First-principles data

B2GP-PLYP-D3(BJ)//ωB97X-D3(BJ) predicts that gaseous RuMe2 (name: dimethylruthenium) (remark: not checked against measurements) has a vertical ionization energy of 7.45 eV and an adiabatic ionization energy of 7.31 eV.

optB88-vdW//rev-vdW-DF2 gives the Langmuir–Hinshelwood reaction between Si2H6* and I* giving SiH3SiH2* and HI* on Si-terminated TiSi(210) (axis convention b < c < a) (remark: not checked against measurements; an adsorbate has partly split) a reaction energy (each species adsorbed separately) of 0.90 eV.

harmonic transition-state theory on rev-vdW-DF2 gives the carbon-depositing step CHCHCC* → CHCHC* + C* on aluminum-terminated Al3Ti(110) (remark: this method missed its lab check on barriers) a log10 of the forward rate constant in s⁻¹ (200 °C) of -0.9, a log10 of the forward rate constant in s⁻¹ (300 °C) of 1.5, a log10 of the forward rate constant in s⁻¹ (400 °C) of 3.1 and a log10 of the backward rate constant in s⁻¹ (300 °C, per site at unit coverages) of 5.8.

r2SCAN+rVV10 gives polar Pca2₁ ZrO2 with cation-site fractions of 6.25% Sc and 3.12% Mo (mechanically free, single Zr29Sc2MoO64 SQS, monodomain, long axis as 1, polarization as 3, sign of P taken from the fluorite reference) (remark: not checked against measurements) a piezoelectric constant e33 of -1.90 C/m², a piezoelectric constant e31 of -2.31 C/m², a piezoelectric constant e32 of -2.19 C/m², a piezoelectric constant e15 of -0.33 C/m² and a piezoelectric constant e24 of 0.74 C/m².

RPBE gives the S_W substitutional defect at the (114) symmetric [1-10]-tilt grain boundary in C11b WSi2 (solute concentration at the boundary of 1 atom/0.82 nm²) (remark: not checked against measurements; a lower, rearranged form isn't counted) a Rice-Wang change in the work of separation per solute atom (negative if embrittling) (solute at its most stable site on either fracture surface) of -2.66 eV.

PBE0-D3(BJ)//ωB97X-D3(BJ) predicts that the gas-phase dissociative electron attachment e⁻ + SiMe3(NCO) → SiMe3⁻ + NCO (remark: not checked against measurements) has a thermochemical threshold energy at 0 K of 4.52 eV.

rev-vdW-DF2//r2SCAN+rVV10 predicts that the reaction O-H* + HfI4 → O-HfI3* + HI at a full inhibitor layer of acetylacetone (enol) (bound by Hacac + OH* → C5H7O2* + H2O; 3.3 per nm²), less one molecule per cell, on OH-terminated amorphous HfO2 (6.7 OH nm⁻²) (supercell area of 1.19 nm²) (remark: not checked against measurements; one patch of a glass that a learned potential made) has a reaction energy (from the separated reactants to the adsorbed products) of -1.35 eV.

ωB97M-V//ωB97X-D3(BJ) gives the gas-phase dissociative electron attachment e⁻ + Sc(OMe) → Sc + OCH3⁻ (remark: not checked against measurements) a thermochemical threshold energy at 0 K of 2.89 eV.

RPBE on rescaled rev-vdW-DF2 geometries predicts that a single N_Si defect 0.4 Å beneath the Si-terminated ZrSi2(021) surface (axes c < a < b, N relaxes off the site) (remark: the same calculation in rev-vdW-DF2 missed its lab check on pure metals) has a substitution energy (N taken from gaseous NH3 minus 3/2 H2, Si returned to solid Si) of 0.75 eV and a segregation energy (from the like site 5.3 Å deep, negative if this site is favored) of -2.54 eV.

transition-state theory on optB88-vdW//r2SCAN+rVV10 predicts that the reaction RuO4 → RuO4* (in which the surface's Si-N bond parts) at a full inhibitor layer of butyltrihydroxysilane (bound by Si(nBu)(OH)3 + NH2* → SiC4H11O3* + NH3; 3.4 per nm²), less one molecule per cell, on amorphous Si3N4 with 4.3 NH2 and 4.3 NH per 100 Å² of surface (surface cell area 1.16 nm², p = 10 Pa) (remark: not checked against measurements; a structure isn't fully relaxed; from a constrained structure, not a true saddle; its edge-sharing tetrahedra may be unusually reactive; one patch of a glass that a learned potential made; other bonds change too; the reference layer relaxed to a lower form; the slab has a lower form; with estimated vibrations) has a log10 of the rate constant of the reaction from the adsorbed state in s⁻¹ (250 °C) of -32.0.

r2SCAN ΔSCF on r2SCAN+rVV10 geometries gives a surface Al atom (bonded to 6 Ru and 3 Al, and to N and C of the adsorbate; 0.3 Å below the adsorbate-free surface's top heavy atom) beside intact adsorbed pyridine on clean RuAl(110) (surface concentration Γ = 1.00 nm⁻²) (remark: its lab check passed, but had no case like this) a core-level Al 2p3/2 binding-energy shift (relative to the substrate's own line) of 0.55 eV, an initial-state part of the Al 2p3/2 shift (relative to the substrate's own line) of 0.61 eV and a final-state (screening) part of the Al 2p3/2 shift (relative to the substrate's own line) of -0.06 eV.

DFT (PBEsol) predicts that a single Ir adatom on Ru(0001) (remark: the same calculation in r2SCAN+rVV10 missed its lab check on barriers) has a hopping diffusion barrier in the easiest direction of 0.554 eV.

r2SCAN with semicore states predicts that an O atom (bonded to 3 In and 1 Zn at 2.00 to 2.24 Å) in amorphous In-Ga-Zn oxide (In:Ga:Zn = 3:1:2) (defect-free, quenched sample 4) (remark: such values missed their lab check; a learned potential made the glass; the sign means little, as η is near 1) has a quadrupole coupling C_Q of ¹⁷O of -2.62 MHz.

r2SCAN on r2SCAN+rVV10 geometries predicts that a surface Co atom (bonded to H and 7 Si; 0.6 Å below the adsorbate-free surface's top heavy atom) beside reacted SiH2(NHtBu)2 (split into C8H21N2Si (on Co and Si) and H (on Co and Si)) on bare CoSi2(111), ending in a Si-Co-Si trilayer (coverage 0.91 per nm²) (remark: other products may be lower) has a Bader charge of Co (ground state) of -0.96 e and a Bader charge of Co (with the core hole, counting its charge) of -0.69 e.

transition-state theory on r2SCAN+rVV10 predicts that dicarbonyl(methylcyclopentadienyl)(nitrosyl)molybdenum adsorbed on a full inhibitor layer of acetylacetone (enol) (bound by Hacac → C5H7O2* + ½ H2; 3.3 per nm²) on bare Mo(110) (1.54 nm² cell, gas at 10 Pa) (remark: not checked against measurements; with estimated vibrations) has a log10 of the equilibrium fractional coverage by the intact molecule, ignoring reactions (250 °C) of -8.6.

PBEsol with a finer k-mesh on r2SCAN+rVV10 geometries predicts that the short-circuited Cr/BaTiO3/Cr heterostructure (tetragonal P4mm film, all layers (001)-oriented) (17 cation layers, TiO2-terminated, bcc Cr strained to match the film, abrupt interfaces, single domain) (remark: the same calculation in HSE06 missed its lab check; sensitive to spin; carriers spilled into the film in r2SCAN+rVV10, so barriers and fields reflect a pinned band edge, not the interface) has an electron barrier (interface that the polarization points away from) of 0.41 eV, an electron barrier (interface that the polarization points toward) of -0.11 eV, a hole barrier (interface that the polarization points away from) of 1.40 eV and a hole barrier (interface that the polarization points toward) of 1.92 eV.

r2SCAN with HSE06 band edges gives a Ge_As center in cubic GaAs (growth conditions chosen to minimise the dopant's formation energy, chemical potentials of 0 eV (Ge) and -0.9 eV (As) referenced to the elements) (remark: not checked against measurements) a formation energy with Fermi level at valence band top (charge 0) of 0.70 eV, a formation energy with Fermi level at valence band top (charge -1) of 0.82 eV and a formation energy with Fermi level in mid gap of 0.14 eV.

DD-PBE0 on HSE06 geometries predicts that the (Va_In + Ga_In) complex in bixbyite In2O3 (charge 0, spin 1/2, on the In site with 6 O at a mean 2.19 Å and the In site with 6 O at a mean 2.19 Å, about C1 symmetry, nucleus: In with 6 O at 2.10 to 2.47 Å, 3.33 Å from the atom with the most spin) has a quadrupole coupling eQVzz/h of ¹¹⁵In of 284 MHz and a net spin on the atom (in its Voronoi cell) of -0.001 electrons.

DFT (r2SCAN) predicts that the (H_i + B_N) complex in h-BN (at the measured lattice, charge -1, Cs symmetry, local vibrational mode: the only one, mainly a stretch of B-H) has a share of the mode's kinetic energy (on the defect's H) of 0.92, a share of the mode's kinetic energy (on the defect's B) of 0.08 and an angle of the motion from the c axis (for the defect's H) of 43 degrees.

PBEsol on HSE06 geometries gives the (Va_O + N_O) complex in rutile SnO2 (net charge +2, spin state S = 1/2, defect symmetry ~C2v) a net spin on all the N atoms of 0.84 electrons, a net spin on all the O atoms of 0.19 electrons and a net spin on all the Sn atoms of -0.03 electrons.

rev-vdW-DF2//r2SCAN+rVV10 gives N2H4(ads) on surface-fluorinated α-phase Al2O3(0001) with 15.3 bridging F per 100 Å² (molecular adsorbate, areal density 0.73 nm⁻²) (remark: not checked against measurements) an adsorption energy (negative if bound) of -0.22 eV.

rev-vdW-DF2 gives Au_3 cluster on graphene (not reacted with the substrate) (remark: the same calculation in r2SCAN+rVV10 missed its lab check) an energy of the heaped or upright form less the flat-lying form of -0.20 eV.

r2SCAN+rVV10 gives a free-standing (112) film of 8 cation layers cut from tetragonal (P42/nmc) ZrO2 (indexed on a 3.6 × 3.6 × 5.2 Å cell, with 1 HF taken up on each face per 37 Å² cell) (remark: not checked against measurements) an energy of the crystal that it was cut from relative to the bulk monoclinic (P21/c) phase of 60.9 meV per cation.

PW6B95-D3(BJ)//ωB97X-D3(BJ) gives the gas-phase ligand exchange Ru(C2H5)Cp(CO)2 + Si2H6 → RuHCp(CO)2 + CH3CH2SiH2SiH3 (remark: not checked against measurements) a reaction enthalpy at 298 K of -59.5 kJ/mol.